Calculated properties

Task: estimate the HSE result for the Si(Al)–Hf(Al) complex in wurtzite AlN (P6₃mc) (charge -1, spin 1/2, about Cs symmetry, nucleus: Al with 4 N at 1.86 to 1.89 Å, 3.36 Å from the atom with the most spin, mean of 2 alike) (remark: the isotropic part lacks core polarization).
Answer: principal ²⁷Al hyperfine value (smallest in size) 23.5 MHz, principal ²⁷Al hyperfine value (middle in size) 23.9 MHz and principal ²⁷Al hyperfine value (largest in size) 27.9 MHz

Task: estimate the HSE result for a Rhᵢ center in α-Al₂O₃ (charge +2, spin 1/2, about Ci symmetry, nucleus: Al with 6 O at 1.81 to 2.08 Å, 2.86 Å from the atom with the most spin, mean of 2 alike) (remark: the isotropic part lacks core polarization).
Answer: principal ²⁷Al hyperfine value (smallest in size) -0.46 MHz, principal ²⁷Al hyperfine value (middle in size) -2.20 MHz and principal ²⁷Al hyperfine value (largest in size) -2.43 MHz